Calculated properties

PBEsol ΔSCF on r²SCAN+rVV10 geometries predicts that a Si atom (in C6H16NSi; bonded to 2 H and N, and to O of the surface) of reacted SiH3(NiPr2) (split into C6H16NSi (on Hf and O) and H (on Hf)) on clean monoclinic HfO2(001) slab (adsorbed at a surface density of 0.95 × 10¹⁴ per cm²) (remark: not checked against measurements; the surface is metastable, as it has a lower form; other products may be lower) has a Si 2p3/2 CLS (reference: Si bonded to 3 H and N in SiH3(NiPr2) gas) of 0.64 eV.
r²SCAN+rVV10 gives the short-circuited NbN(111)/Pca2_1-Hf0.5Zr0.5O2(001)/NbN(111) heterostructure with each electrode terminated by its Nb plane (8 cation planes thick, ordered alloy, rock-salt NbN strained to fit the film, abrupt single-domain model, polarization counted from cubic fluorite, polarized from bottom to top, with one O moved from the film's outermost layer into the electrode at the bottom interface, one per 79 Å², neutral cell, planes counted from the interface that the polarization points away from) (remark: not checked against measurements; an electrode reconstructed; the defect may be spread over several sites) a mean QTAIM charge of the cations in cation plane 1 of 2.32 e, a mean QTAIM charge of the cations in cation plane 2 of 2.67 e, a mean QTAIM charge of the cations in cation plane 3 of 2.67 e, a mean QTAIM charge of the cations in cation plane 4 of 2.67 e, a mean QTAIM charge of the cations in cation plane 5 of 2.67 e and a mean QTAIM charge of the cations in cation plane 6 of 2.66 e.
r²SCAN gives an O atom (bonded to 1 In, 1 Ga and 2 Zn; 3.09 Å from the defect) at an O vacancy (charge 0; the missing O was bonded to 2 In and 2 Zn; nearest metals Zn at 1.6 Å, In at 1.9 Å, In at 2.4 Å, Zn at 2.6 Å and Ga at 3.3 Å) in amorphous indium gallium zinc oxide with an atomic ratio of In:Ga:Zn = 1:1:2 (remark: such values missed their lab check; a learned potential made the glass) a C_Q(¹⁷O) of -1.83 MHz and an electric field gradient asymmetry parameter of 0.67.
r²SCAN predicts that the O-Ga pair (O_i–Ga_Zn) in GaInO4Zn (No. 10) (ordered cations, spin moment of 1 μB in the 0 charge state and 0 μB in the -1 charge state) (remark: one charge is never the lowest (negative U)) has a configuration-coordinate difference ΔQ between the q = 0 and q = -1 equilibrium geometries of 4.31 amu^½ Å and a peak atomic displacement for the 0/-1 charge-state pair of 0.39 angstrom.
r²SCAN+rVV10 gives w-AlN:(Si,C) with Si substituting 8.33% of cations and C substituting 8.33% of anions (fully relaxed, one Al44Si4C4N44 SQS, uniform switching through the layered hexagonal (P6_3/mmc) structure) (remark: this method missed its lab check; real films switch at far lower fields) a forward intrinsic coercive field (maximum-slope estimate from the switching path) of 31.2 MV/cm and a backward-switching intrinsic Ec, from the steepest gradient of the energy–polarization path of 31.6 MV/cm.
r²SCAN gives H at an interstitial site in a-SnO2 (charge -1, hydroxyl O bonded to Sn at 2.12 and 2.19 Å, next O at 2.16 Å from H) (remark: a learned potential made the glass; this method's wavenumbers just missed their lab check) an O-H stretching frequency in the harmonic approximation of 3621 cm-1, a d_O-H of 0.973 angstrom and a QTAIM charge of H of 0.61 e.
PBEsol ΔSCF on r²SCAN geometries predicts that a Ti atom (bonded to 5 N at 2.07 to 2.16 Å; 2.2 Å from the defect's centre; 4.3 Å into the electrode from the electrode's other outer plane) at an N vacancy (4.3 Å into the electrode from the electrode's outer plane) in a stack of m-ZrO2(010) with TiN(001) top and bottom electrodes and 5.5 additional O atoms per nm² (remark: atoms' shifts narrowly missed their lab check; one small model of the interface) has a Fermi-level-referenced Ti 2p3/2 binding energy (calibrated with one measured line) of 455.24 eV, a Ti 2p core-level shift (CLS) referenced to the mean binding energy within the electrode in the absence of the defect of -0.25 eV, an initial-state Ti 2p CLS vs. the mean electrode-interior line without the defect of -0.31 eV and a screening term of ΔBE(Ti 2p) vs. avg. BE inside the electrode without the defect of 0.06 eV.
GGA-PBEsol gives the clean Ta-terminated θ-TaN(0001) surface with an adsorbed Zn_2 cluster (adsorption only, no surface reaction) (remark: the same calculation in r2SCAN+rVV10 missed its lab check) a heaped or upright form energy, taken relative to the flat-lying form of 1.38 eV.
harmonic transition-state theory on RPBE//rev-vdW-DF2 gives the formation of 2 NH2* from N2H4* on Ir(111) with acac preadsorbed at an areal density of 1.9 nm⁻² (1.61 nm² cell, acac: acetylacetonate) a log10 of the rate constant of the forward reaction in s⁻¹ at 200 °C of 9.5, a log10 of the rate constant of the forward reaction in s⁻¹ at 300 °C of 9.9, a log10 of the rate constant of the forward reaction in s⁻¹ at 400 °C of 10.3 and a log₁₀(k_−1/s⁻¹), reverse step, per site with θ = 1 for each reacting adsorbate, T = 300 °C of 2.3.
rev-vdW-DF2 predicts that an ordered monolayer of the alcohol C4H10O (R-OH → RO* + H*, R = butyl, H* on a surface anion) on bare rutile GeO2(110) (4.2 molecules per nm², 3 per cell) (remark: this kind of calculation missed its lab check; sensitive to the slab's thickness; protons moved, so the layer isn't quite the equation's product) has a monolayer thickness (top atom of the uncoated surface to top atom of the molecules, excluding H) of 4.6 angstrom.
r²SCAN gives an O atom (bonded to 3 In and 1 Zn; 3.34 Å from the defect) at an O vacancy (charge 0; the missing O was bonded to 3 In; nearest metals In at 1.9 Å, In at 2.0 Å, In at 2.5 Å, Zn at 3.0 Å and Zn at 3.1 Å) in amorphous indium zinc oxide with an atomic In:Zn ratio of 2:1 (remark: not checked against measurements; a learned potential made the glass; with the core hole its sign may differ) an initial-state O 1s binding energy relative to the average for oxygen in the defect-free film of -0.21 eV and a change in the atom's initial-state O 1s binding energy on introducing the defect of -0.09 eV.
RPBE predicts that an isolated Re adatom on W(100) (remark: the same calculation in r2SCAN+rVV10 missed its lab check on barriers) has a lowest-barrier direction's hop activation energy of 2.170 eV, an Ea for hopping along the second-fastest diffusion direction of 2.231 eV and an activation barrier for atomic exchange between the adatom and the surface layer of 2.008 eV.